DFT results

crystalline AlAs (F-43m) containing 6.25 Ge_Al impurities per hundred Al sites (1.4×10²¹ cm⁻³), periodic dopants in charge state q = 0, undoped lattice parameters from r2SCAN, w/o SOC by HSE06 on r2SCAN geometries (remark: not checked against measurements) → Ge contribution to the conduction band minimum 6.5 %, exchange splitting of the conduction band minimum (minority minus majority spin) 0.052 eV